Simulation summary

Compound & Theory & Remark & ΔE of dissociation at 0 K [eV] \\
\hline
the gas-phase dissociation YOCl⁺ → YCl⁺ + O & ωB97M-V//ωB97X-D3(BJ) & not checked against measurements & 4.29 \\
gas-phase dissociation GeMe2Cl2⁻ → GeMe2Cl + Cl⁻ & ωB97M-V//ωB97X-D3(BJ) & not checked against measurements & 1.34 \\
unimolecular gas-phase decomposition of the rearranged CoOBr$_2$ monocation to CoBr$_2$ + O⁺ & ωB97M-V//ωB97X-D3(BJ) & not checked against measurements; unsure, as CCSD(T) disagrees & 6.11 \\
the gas-phase dissociation BH2(CO)⁺ → BH(CO) + H⁺ & ωB97M-V//ωB97X-D3(BJ) & not checked against measurements & 8.67 \\
Si$_2$H$_5$⁻ + H dissociation channel of isolated Si$_2$H$_6$⁻ & ωB97M-V//ωB97X-D3(BJ) & not checked against measurements; the ion is at best metastable & 1.35 \\
gas-phase dissociation Mo(EtCp)(CO)2(NO)⁺ → Mo(EtCp)(CO)(NO)⁺ + CO & ωB97M-V//ωB97X-D3(BJ) & not checked against measurements; far from the other functionals; the double hybrid and the other functionals disagree & 1.40 \\
ReBr$_3$⁻ + Br dissociation channel of isolated ReBr$_4$⁻ & ωB97M-V//ωB97X-D3(BJ) & not checked against measurements & 3.51 \\
gas-phase dissociation Mn(EtCp)2⁻ → Mn(EtCp)⁻ + EtCp & ωB97M-V//ωB97X-D3(BJ) & not checked against measurements; the double hybrid and the other functionals disagree & 2.71 \\